First-principles data

Within r2SCAN+rVV10, the reaction Si-N + H2 → Si-H + H-N of one molecule with one Si-N bond in amorphous Hf2Si2O5N2 (at one 1.68 Å bond picked as typical, with the attacked Si bonded to 2 O and 2 N, and the leaving N to 2 Si and 1 Hf at angles of 126° and 134° to the bond, with the molecule beside it, before it reacts) (remark: a learned potential made the glass) is found to have a separation between the Si under attack and the departing N of 1.69 Å, a Si–H distance (attacked atom to the molecule's attacking atom) of 2.69 Å, a H–H separation between the attacking and transferring atoms of the molecule of 0.74 Å and a distance between the leaving-group nitrogen and the transferring hydrogen of 2.30 Å.